Computed values

* HfCoNiSi2 (C2): SevenNet-0 (machine-learned potential) bulk elastic modulus 175 GPa
* Cd₅SSe₂Te₂ (R3m, #160): SevenNet-l3i5 (machine-learned potential) bulk elastic modulus 39 GPa
* alpha-anhydrous cadmium sulfate: PBEsol bulk elastic modulus 60 GPa
* Fe3Pt2Pd3 (P-4m2): PET-OMat-S (machine-learned potential) bulk elastic modulus 142 GPa
* Co₂GeNi₂Si₃ (Pm, #6): PET-OMat-S (machine-learned potential) bulk elastic modulus 168 GPa
* AlN₆Sc₅ (P6̄m2, #187): PBEsol bulk elastic modulus 174 GPa
* silver antimony disulfide (R3̄, #148): PET-MAD-S 1.6 (machine-learned potential) bulk elastic modulus 28 GPa
* AsGaIn₃Sb₃ (Pmm2, #25): PET-OMat-S (machine-learned potential) bulk elastic modulus 41 GPa
* Co₃Cr₃Ge₂ (P6̄m2, #187): MACE-MPA-0 (machine-learned potential) bulk elastic modulus 171 GPa
* ordered Zr₀.₅Ti₀.₅N (P4/mmm, #123): PET-OMat-S (machine-learned potential) bulk elastic modulus 255 GPa
* Ga2AlBi3 (P-3m1): PET-OMAD-S (machine-learned potential) bulk elastic modulus 47 GPa
* Co₃InPbS₂ (R3̄m, #166): PET-OMat-S (machine-learned potential) bulk elastic modulus 80 GPa